Calculations on an O atom (bonded to 2 In and 1 Ga; 2.59 Å from the defect) at an O vacancy (charge +2; the missing O was bonded to 2 In and 2 Ga; nearest metals In at 2.0 Å, Ga at 2.3 Å, Ga at 2.4 Å, In at 2.5 Å and In at 3.5 Å) in amorphous In-Ga oxide (In:Ga = 1:2) with DFT-r2SCAN (remark: such values missed their lab check; a learned potential made the glass) yield an oxygen-17 quadrupolar coupling C_Q of 6.06 MHz and an asymmetry parameter η of the electric field gradient tensor of 0.27.
With HSE06 on r2SCAN geometries, we obtain for an O atom (bonded to 1 In and 2 Zn; 2.96 Å from the defect) at interstitial H (charge +1; as a hydroxyl; nearest metals Zn at 2.5 Å, Zn at 2.6 Å, Zn at 2.6 Å, In at 2.6 Å and In at 2.8 Å) in non-crystalline In-Zn oxide of metal composition In:Zn = 1:1 (remark: such values missed their lab check; a learned potential made the glass) an oxygen-17 quadrupolar coupling C_Q of 4.49 MHz.
Calculations on an O atom (bonded to 2 In and 2 Ga at 1.87 to 2.43 Å) in amorphous In-Ga oxide (In:Ga = 1:5) (defect-free, quenched sample 7) with LAK on r2SCAN geometries (remark: such values missed their lab check; a learned potential made the glass) yield an oxygen-17 quadrupolar coupling C_Q of 2.20 MHz.
Calculations on an O atom (bonded to 2 In, 1 Ga and 1 Zn; 2.68 Å from the defect) at an O vacancy holding two H (charge 0; as two H on metals; the missing O was bonded to 3 In and 1 Zn; nearest metals Zn at 2.3 Å, In at 2.3 Å, In at 2.4 Å, In at 2.5 Å and In at 3.0 Å) in amorphous In-Ga-Zn oxide (In:Ga:Zn = 1:3:6) with LAK on r2SCAN geometries (remark: such values missed their lab check; a learned potential made the glass) yield an oxygen-17 quadrupolar coupling C_Q of 2.65 MHz.
Calculations on an O atom (bonded to 2 In and 2 Zn; 3.01 Å from the defect) at an O vacancy (charge 0; the missing O was bonded to 4 Zn; nearest metals Zn at 1.6 Å, Zn at 1.6 Å, Zn at 1.7 Å, Zn at 2.1 Å and Ga at 3.5 Å) in amorphous InGaZnO_x (In/Ga/Zn molar ratio 5/1/6) with LAK on r2SCAN geometries (remark: such values missed their lab check; a learned potential made the glass) yield an oxygen-17 quadrupolar coupling C_Q of 3.81 MHz.
Calculations on an O atom (bonded to 1 In and 2 Ga at 1.85 to 2.22 Å) in amorphous In-Ga-Zn oxide (In:Ga:Zn = 2:3:1) (defect-free, quenched sample 6) with LAK on r2SCAN geometries (remark: such values missed their lab check; a learned potential made the glass) yield an oxygen-17 quadrupolar coupling C_Q of -4.63 MHz.
Calculations on an O atom (bonded to 4 In; to 3 In without the defect; 1.98 Å from the defect) at interstitial H (charge -1; as a hydroxyl; nearest metals Ga at 2.4 Å, In at 2.5 Å, In at 2.7 Å, In at 2.9 Å and In at 3.0 Å) in non-crystalline In-Ga oxide of metal composition In:Ga = 2:1 with HSE06 on r2SCAN geometries (remark: such values missed their lab check; a learned potential made the glass; the structure isn't a minimum in HSE06; it may ionize in a larger cell; metals trap two of the electrons, and in HSE06 such forms are almost never as stable as charge +1) yield an oxygen-17 quadrupolar coupling C_Q of 3.58 MHz.
Calculations on an O atom (bonded to 3 Ga and 1 Zn; to 3 Ga without the defect; 3.04 Å from the defect) at interstitial H (charge -1; as H on metal; nearest metals Ga at 1.5 Å, Ga at 2.6 Å, Ga at 2.6 Å, In at 2.9 Å and Zn at 3.2 Å) in amorphous InGaZnO_x (In/Ga/Zn molar ratio 1/4/1) with HSE06 on r2SCAN geometries (remark: such values missed their lab check; a learned potential made the glass; usually not the lowest form at this charge; includes a lasting rearrangement of the glass) yield an oxygen-17 quadrupolar coupling C_Q of 4.58 MHz.
With r2SCAN with semicore states, we obtain for an O atom (bonded to 3 In and 1 Zn at 2.04 to 2.33 Å) in amorphous In-Ga-Zn oxide (In:Ga:Zn = 2:1:3) (defect-free, quenched sample 5) (remark: such values missed their lab check; a learned potential made the glass) an oxygen-17 quadrupolar coupling C_Q of -3.77 MHz.
With HSE06 on r2SCAN geometries, we obtain for an O atom (of a hydroxyl; neighbours In at 2.24 Å (which has 6 O), In at 2.37 Å (6 O), In at 2.46 Å (6 O); H at 0.971 Å; 0.97 Å from the defect) at interstitial H (charge +1; as a hydroxyl; nearest metals In at 2.7 Å, Zn at 2.7 Å, In at 2.8 Å, In at 2.9 Å and In at 3.2 Å) in non-crystalline In-Zn oxide of metal composition In:Zn = 5:1 (remark: such values missed their lab check; a learned potential made the glass; includes a lasting rearrangement of the glass) an oxygen-17 quadrupolar coupling C_Q of -6.73 MHz and an asymmetry parameter η of the electric field gradient tensor of 0.32.
With LAK on r2SCAN geometries, we obtain for an O atom (bonded to 3 In; 3.04 Å from the defect) at an O vacancy (charge 0; the missing O was bonded to 3 In; nearest metals In at 1.6 Å, In at 2.2 Å, In at 2.6 Å, In at 2.8 Å and Ga at 3.0 Å) in amorphous In-Ga oxide (In:Ga = 3:1) (remark: such values missed their lab check; a learned potential made the glass) an oxygen-17 quadrupolar coupling C_Q of 4.31 MHz.
With DFT-r2SCAN, we obtain for an O atom (bonded to 3 Ga; 2.52 Å from the defect) at an O vacancy holding one H (charge -1; as H on metal; the missing O was bonded to 3 Ga; nearest metals Ga at 1.9 Å, Ga at 2.0 Å, Ga at 2.5 Å, Ga at 2.9 Å and Zn at 3.0 Å) in non-crystalline Ga-Zn oxide of metal composition Ga:Zn = 5:1 (remark: such values missed their lab check; a learned potential made the glass; metals trap two of the electrons; includes a lasting rearrangement of the glass) an oxygen-17 quadrupolar coupling C_Q of 5.69 MHz and an asymmetry parameter η of the electric field gradient tensor of 0.44.
With HSE06 on r2SCAN geometries, we obtain for an O atom (bonded to 3 In and 1 Zn; 3.96 Å from the defect) at interstitial H (charge -1; as H on metal; nearest metals In at 1.9 Å, In at 1.9 Å, In at 2.5 Å, In at 3.1 Å and In at 3.4 Å) in amorphous In-Zn oxide (In:Zn = 2:1) (remark: such values missed their lab check; a learned potential made the glass; the structure isn't a minimum in HSE06; usually not the lowest form at this charge; includes a lasting rearrangement of the glass; the sign means little, as η is near 1) an oxygen-17 quadrupolar coupling C_Q of -1.67 MHz.
With DFT-r2SCAN, we obtain for an O atom (bonded to 2 In, 1 Ga and 1 Zn; 3.03 Å from the defect) at an O vacancy (charge 0; the missing O was bonded to 2 In and 1 Ga; nearest metals In at 1.7 Å, Ga at 1.8 Å, In at 2.6 Å, Zn at 3.7 Å and Ga at 3.8 Å) in amorphous InGaZnO_x (In/Ga/Zn molar ratio 10/1/1) (remark: such values missed their lab check; a learned potential made the glass) an oxygen-17 quadrupolar coupling C_Q of -1.67 MHz and an asymmetry parameter η of the electric field gradient tensor of 0.77.
Calculations on an O atom (bonded to 1 In and 2 Ga at 1.83 to 2.17 Å) (the lower in coupling of 2 such) in amorphous InGaZnO_x (In/Ga/Zn molar ratio 1/2/1) (defect-free, quenched sample 5) with r2SCAN with semicore states (remark: such values missed their lab check; a learned potential made the glass) yield an oxygen-17 quadrupolar coupling C_Q of 5.35 MHz.
Calculations on an O atom (bonded to 2 In and 2 Zn; to 3 In without the defect; 2.61 Å from the defect) at an O vacancy with one H 2.3 Å away (charge -1; as H on metal; the missing O was bonded to 3 In and 1 Ga; the metals nearest to the vacant site are In at 1.9 Å, In at 1.9 Å, Ga at 2.1 Å, In at 2.6 Å and Ga at 3.6 Å) in non-crystalline InGaZnO₄ with HSE06 on r2SCAN geometries (remark: such values missed their lab check; a learned potential made the glass; it may ionize in a larger cell; metals trap two of the electrons, and in HSE06 such forms are almost never as stable as charge +1) yield an oxygen-17 quadrupolar coupling C_Q of 5.58 MHz.
With LAK on r2SCAN geometries, we obtain for an O atom (bonded to 2 Ga and 1 Zn; to 3 Ga without the defect; 3.63 Å from the defect) at interstitial H (charge -1; as a hydroxyl; nearest metals Ga at 2.4 Å, Zn at 2.5 Å, Ga at 2.7 Å, Zn at 2.8 Å and Ga at 2.9 Å) in non-crystalline Ga-Zn oxide of metal composition Ga:Zn = 2:1 (remark: such values missed their lab check; a learned potential made the glass; metals trap two of the electrons; includes a lasting rearrangement of the glass) an oxygen-17 quadrupolar coupling C_Q of 3.03 MHz.
Calculations on an O atom (bonded to 2 In and 1 Ga; 3.00 Å from the defect) at interstitial H (charge -1; as H on metal; nearest metals In at 1.8 Å, In at 2.7 Å, Zn at 2.8 Å, Zn at 2.9 Å and Zn at 3.5 Å) in amorphous InGaZnO_x (In/Ga/Zn molar ratio 2/1/1) with DFT-r2SCAN (remark: such values missed their lab check; a learned potential made the glass; usually not the lowest form at this charge) yield an oxygen-17 quadrupolar coupling C_Q of 4.64 MHz and an asymmetry parameter η of the electric field gradient tensor of 0.88.
With r2SCAN with semicore states, we obtain for an O atom (bonded to 2 Ga and 1 Zn at 1.85 to 1.92 Å) in amorphous Ga-Zn oxide (Ga:Zn = 1:1) (defect-free, quenched sample 4) (remark: such values missed their lab check; a learned potential made the glass) an oxygen-17 quadrupolar coupling C_Q of 5.94 MHz.
Calculations on an O atom (bonded to 1 In, 1 Ga and 2 Zn; to 1 Ga and 2 Zn without the defect; 3.62 Å from the defect) at interstitial H (charge -1; as a hydroxyl; nearest metals Zn at 2.5 Å, Zn at 2.6 Å, Ga at 2.7 Å, In at 2.9 Å and Zn at 3.0 Å) in amorphous InGaZnO_x (In/Ga/Zn molar ratio 1/1/2) with DFT-r2SCAN (remark: such values missed their lab check; a learned potential made the glass; metals trap two of the electrons, and in HSE06 such forms are almost never as stable as charge +1; includes a lasting rearrangement of the glass) yield an oxygen-17 quadrupolar coupling C_Q of -2.20 MHz and an asymmetry parameter η of the electric field gradient tensor of 0.83.
Calculations on an O atom (neighbours Ga at 1.86 Å (which has 4 O), Ga at 1.94 Å (5 O), Zn at 2.05 Å (5 O), In at 2.36 Å (6 O); 2.26 Å from the defect) at an O vacancy (charge +2; the missing O was bonded to 1 In, 2 Ga and 1 Zn; nearest metals In at 2.3 Å, Ga at 2.3 Å, Ga at 2.4 Å, Zn at 2.9 Å and Ga at 3.0 Å) in amorphous InGaZnO_x (In/Ga/Zn molar ratio 3/2/1) with DFT-r2SCAN (remark: such values missed their lab check; a learned potential made the glass) yield an oxygen-17 quadrupolar coupling C_Q of 3.38 MHz and an asymmetry parameter η of the electric field gradient tensor of 0.80.
Calculations on an O atom (bonded to 2 Ga at 1.82 to 1.84 Å) in non-crystalline Ga₂O₃ (defect-free, quenched sample 6) with r2SCAN with semicore states (remark: such values missed their lab check; a learned potential made the glass; the sign means little, as η is near 1) yield an oxygen-17 quadrupolar coupling C_Q of -5.51 MHz.
Calculations on an O atom (bonded to 2 In and 1 Ga; to 3 In and 1 Ga without the defect; 2.49 Å from the defect) at an O vacancy with one H 2.8 Å away (charge -1; as H on metal; the missing O was bonded to 1 In, 1 Ga and 2 Zn; the metals nearest to the vacant site are Ga at 1.5 Å, In at 1.8 Å, Zn at 2.7 Å, Zn at 2.9 Å and Zn at 3.0 Å) in amorphous InGaZnO_x (In/Ga/Zn molar ratio 3/1/2) with LAK on r2SCAN geometries (remark: such values missed their lab check; a learned potential made the glass; it may ionize in a larger cell; metals trap two of the electrons, and in HSE06 such forms are almost never as stable as charge +1) yield an oxygen-17 quadrupolar coupling C_Q of -3.18 MHz.
Calculations on an O atom (bonded to 1 Ga and 3 Zn at 1.93 to 2.16 Å) in non-crystalline Ga-Zn oxide of metal composition Ga:Zn = 1:5 (defect-free, quenched sample 6) with LAK on r2SCAN geometries (remark: such values missed their lab check; a learned potential made the glass; the sign means little, as η is near 1) yield an oxygen-17 quadrupolar coupling C_Q of 3.83 MHz.
With DFT-r2SCAN, we obtain for an O atom (of a hydroxyl; neighbours In at 2.10 Å (which has 5 O), In at 2.23 Å (6 O); H at 0.969 Å; 0.97 Å from the defect) at interstitial H (charge -1; as a hydroxyl; nearest metals In at 2.5 Å, In at 2.6 Å, In at 2.6 Å, Ga at 2.7 Å and Zn at 3.0 Å) in amorphous InGaZnO_x (In/Ga/Zn molar ratio 5/1/3) (remark: such values missed their lab check; a learned potential made the glass; it may ionize in a larger cell; metals trap two of the electrons, and in HSE06 such forms are almost never as stable as charge +1) an oxygen-17 quadrupolar coupling C_Q of -6.27 MHz and an asymmetry parameter η of the electric field gradient tensor of 0.10.
Calculations on an O atom (bonded to 2 In and 1 Ga at 1.85 to 2.12 Å) in amorphous In-Ga-Zn oxide (In:Ga:Zn = 3:1:1) (defect-free, quenched sample 6) with r2SCAN with semicore states (remark: such values missed their lab check; a learned potential made the glass) yield an oxygen-17 quadrupolar coupling C_Q of 5.18 MHz.
With LAK on r2SCAN geometries, we obtain for an O atom (bonded to 3 In and 1 Zn at 2.01 to 2.23 Å) in non-crystalline In-Zn oxide of metal composition In:Zn = 1:2 (defect-free, quenched sample 5) (remark: such values missed their lab check; a learned potential made the glass) an oxygen-17 quadrupolar coupling C_Q of 2.00 MHz.
Calculations on an O atom (bonded to 3 In and 1 Ga; 2.75 Å from the defect) at interstitial H (charge -1; as H on metal; nearest metals In at 1.8 Å, Zn at 1.9 Å, Ga at 2.7 Å, Zn at 2.8 Å and In at 3.6 Å) in amorphous In-Ga-Zn oxide (In:Ga:Zn = 2:1:2) with HSE06 on r2SCAN geometries (remark: such values missed their lab check; a learned potential made the glass; usually not the lowest form at this charge; includes a lasting rearrangement of the glass) yield an oxygen-17 quadrupolar coupling C_Q of 3.59 MHz.
With LAK on r2SCAN geometries, we obtain for an O atom (bonded to 3 In and 1 Zn; 3.96 Å from the defect) at interstitial H (charge +1; as a hydroxyl; nearest metals Zn at 2.3 Å, Zn at 2.4 Å, In at 2.7 Å, Zn at 2.9 Å and Zn at 3.2 Å) in non-crystalline In-Zn oxide of metal composition In:Zn = 1:3 (remark: such values missed their lab check; a learned potential made the glass; includes a lasting rearrangement of the glass) an oxygen-17 quadrupolar coupling C_Q of -2.41 MHz.
With HSE06 on r2SCAN geometries, we obtain for an O atom (bonded to 1 In and 2 Ga; 2.94 Å from the defect) (the higher in coupling of 2 such) at interstitial H (charge -1; as H on metal; nearest metals Ga at 1.8 Å, In at 1.9 Å, Ga at 3.1 Å, Ga at 3.3 Å and Ga at 3.3 Å) in amorphous In-Ga-Zn oxide (In:Ga:Zn = 1:3:2) (remark: such values missed their lab check; a learned potential made the glass; usually not the lowest form at this charge; includes a lasting rearrangement of the glass) an oxygen-17 quadrupolar coupling C_Q of 5.79 MHz.